Calculated properties

- rhombohedral SiSbSe3 (space group R-3, no. 148): MVS computed band gap 1.35 eV
- orthorhombic Cu2GeSeTe2 (space group Imm2, no. 44), (1 0 0) surface, t_film = 4.2 Å: HSE12s computed band gap 1.54 eV
- CaLa2Ag6 (space group P6/mmm), (10-10) surface, 21.4 Å film: DFT (r2SCAN) computed band gap 0.00 eV
- orthorhombic Cr2ZnN (space group Cmcm, no. 63): DFT (r2SCAN) computed band gap 0.00 eV
- tetragonal Hf3RuPd2 (space group P4/mmm, no. 123): hybrid DFT (HSE06) computed band gap 0.00 eV
- MgZr3Co2 (space group P4/mmm), (101) surface, 8.8 Å film: hybrid DFT (HSE06) computed band gap 0.00 eV
- hexagonal ZrIrP (space group P-62m, no. 189), (10-10) surface, t_film = 16.6 Å: DFT (r2SCAN) computed band gap 0.00 eV
- RuAgCu2, (11-20) thin film, approx. thickness 8 Å, Mg instead of the outermost Ag: HISS computed band gap 0.00 eV
- rhombohedral CsICl6 (space group R-3m, no. 166), (11-20) surface, t_film = 10.0 Å: HSEsol computed band gap 3.09 eV
- hexagonal FrCsMn2Br6 (space group P-6m2, no. 187): hybrid DFT (HSE06) (remark: not the ground state) computed band gap 3.56 eV
- orthorhombic LaRu2B2 (space group Fddd, no. 70), (0 1 0) surface, t_film = 4.5 Å: DFT (r2SCAN) computed band gap 0.00 eV
- orthorhombic Pd6Au5In (space group Immm, no. 71), (0 0 1) surface, t_film = 18.7 Å: hybrid DFT (HSE06) computed band gap 0.00 eV